According to PET-OMat-S (machine-learned potential), HfPtSi2 (Pmc21) (-3.6% biaxial strain in the (010) plane, other dimensions held) has an energy relative to the unstrained structure of 42.62 meV/atom and an average of the two in-plane principal stresses (tension taken as positive) of -12.50 GPa. At the DFT-PBE level, Al3PAs2 (I-4m2) (-0.75% uniaxial strain along [100]) shows an energy relative to the unstrained structure of 0.446 meV/atom and a uniaxial stress σ (positive in tension) of -0.848 GPa. According to DFT-PBEsol, CsO (Immm) (+2% biaxial strain in the (100) plane, other dimensions held) has an energy relative to the unstrained structure of 2.756 meV/atom and an average of the two in-plane principal stresses (tension taken as positive) of 0.995 GPa. According to DFT-PBE, monoclinic Cd2Ba3Sb4 (C2/m) (uniaxial [010] strain of +2%, laterally clamped) has an energy relative to the unstrained structure of 2.203 meV/atom and a uniaxial stress σ (positive in tension) of 1.065 GPa. At the DFT-PBEsol level, wurtzite CdTe (biaxially strained by +1.6% in the (0001) plane) shows an energy relative to the unstrained structure of 3.688 meV/atom and an average of the two in-plane principal stresses (tension taken as positive) of 1.151 GPa. According to SevenNet-0 (machine-learned potential), orthorhombic TiZrPb2O6 (Pmm2) (+1.5% (010) biaxial strain, out-of-plane dimension fixed) has an energy relative to the unstrained structure of 3.413 meV/atom and an average of the two in-plane principal stresses (tension taken as positive) of 2.399 GPa. According to AM05, In2GaSb3 (Imm2) (+2.4% uniaxial strain along [100]) (remark: doubtful) has an energy relative to the unstrained structure of 3.150 meV/atom. According to PET-OMat-S (machine-learned potential), rhombohedral HfSiC2 (R3m) (+3.38% [11-20]/[1-100] shear strain) has an energy relative to the unstrained structure of 4.264 meV/atom and a shear stress of 3.094 GPa.